Simulation summary

[r2SCAN+U] monoclinic Li2CrF6 (lithium chromium fluoride) (P21/c): formation energy = -2.95 eV/atom
[r2SCAN] orthorhombic HgAg2TeBr2 (Cmc21): formation energy = -0.37 eV/atom
[r2SCAN+U] CaFe2Si4O12 (C2): formation energy = -2.80 eV/atom
[r2SCAN+rVV10] orthorhombic InAsS (Pnma): formation energy = -0.45 eV/atom
[r2SCAN] Mn3As2 (C2/m): formation energy = -0.40 eV/atom
[r2SCAN+U] monoclinic Na2Ni3P2O10H2 (C2/m): formation energy = -1.94 eV/atom
[r2SCAN] trigonal ZrNb2C3 (zirconium niobium carbide) (P-3m1): formation energy = -0.78 eV/atom
[r2SCAN+rVV10] tetragonal K5Cs2O2Br3 (I4/mmm): formation energy = -1.63 eV/atom
[r2SCAN] L11 AgPd: formation energy = -0.08 eV/atom
[r2SCAN] cubic Ni2HfSi (nickel hafnium silicide) (Fm-3m): formation energy = -0.60 eV/atom
[r2SCAN+U] orthorhombic Co7O12As2 (Imma): formation energy = -1.39 eV/atom
[r2SCAN+U] GdCuO3 (R-3c): formation energy = -2.20 eV/atom
[r2SCAN] β-Mg3As2 (P-3m1): formation energy = -0.76 eV/atom; vs expt.: Mg3As2 (phase not stated): formation enthalpy -371.5 kJ/mol (298 K)
[r2SCAN] tetragonal Ti4ZnBi2 intermetallic (I4/mcm): formation energy = -0.27 eV/atom
[HSE06] kusachiite (copper bismuth oxide): formation energy = -1.02 eV/atom
[r2SCAN+U+rVV10] triclinic Co9FeO20 (cobalt iron oxide) (P-1): formation energy = -0.83 eV/atom
[r2SCAN] orthorhombic Fe13Zn3 intermetallic (Amm2): formation energy = 0.02 eV/atom
[HSE06] La6WO12 (R-3): formation energy = -3.33 eV/atom; vs expt.: La6WO12 (phase not stated): formation enthalpy -6412 kJ/mol
[HSE06] CsCoAlF6 (Imma): formation energy = -3.21 eV/atom
[r2SCAN] rhombohedral Fe3Co3Si2 (iron cobalt silicide) (R3m): formation energy = -0.38 eV/atom
[r2SCAN] tetragonal HfZn2Sn intermetallic (P4/mmm): formation energy = -0.22 eV/atom
[r2SCAN+U] hexagonal cesium magnesium iodide (P63/mmc): formation energy = -1.48 eV/atom
[r2SCAN+rVV10] monoclinic Na2Sn2S5 (sodium tin sulfide) (C2/c): formation energy = -0.83 eV/atom
[r2SCAN] hexagonal GdPdZn intermetallic (P-62m): formation energy = -0.71 eV/atom
[r2SCAN] orthorhombic CrAlGe (chromium aluminum germanide) (F222): formation energy = 0.00 eV/atom
[r2SCAN] tetragonal Mn2Pd9Bi intermetallic (P4/mmm): formation energy = -0.32 eV/atom
[r2SCAN] CrVO4-type ferric vanadate: formation energy = -2.15 eV/atom; vs expt.: FeVO4 (P-1): formation enthalpy -277.72 kcal/mol (298 K)
[r2SCAN] monoclinic AgMgGaTe3 (silver magnesium gallium telluride) (Cm): formation energy = -0.55 eV/atom
[r2SCAN] beta-magnesium molybdate (C2/m): formation energy = -2.49 eV/atom; vs expt.: formation enthalpy -1400.4 kJ/mol (monoclinic, 298 K)
[r2SCAN] chalcopyrite magnesium germanium arsenide: formation energy = -0.36 eV/atom
[r2SCAN] Ni5GaAs (P4/mmm): formation energy = -0.28 eV/atom
[r2SCAN+rVV10] orthorhombic Rb6Au2Se (rubidium gold selenide) (Immm): formation energy = -0.48 eV/atom